| Compound | Theory | Remark | Electron barrier from the lower sheet into the upper [eV] |
|---|---|---|---|
| PtS2 on BiBrTe | r²SCAN+rVV10 with HSE06 band edges | - | 0.434 |
| GeBi2Te4/gallium(II) sulfide vdW heterojunction | r²SCAN+rVV10 with HSE06 band edges | - | -1.262 |
| zirconium nitride iodide/BiBrTe vdW heterojunction | r²SCAN+rVV10 with HSE06 band edges | - | 0.387 |
| palladium disulfide/platinum ditelluride vdW heterojunction | r²SCAN+rVV10 with HSE06 band edges | this method missed its lab check | -0.041 |